## Mo(100) + 1.3 N/nm² (adsorbed on the bare surface), 0.79 nm² cell
r2SCAN+rVV10 results
remark: from a provisional projection; r2SCAN+rVV10's magnetism here may be an artefact
initial mean ICOHP of intact Mo–Mo backbonds, surface Mo later bonded to 1 added N: -2.16 eV
bond-averaged ICOHP for intact back bonds from surface Mo with 1 added N to neighboring Mo, after modification: -1.82 eV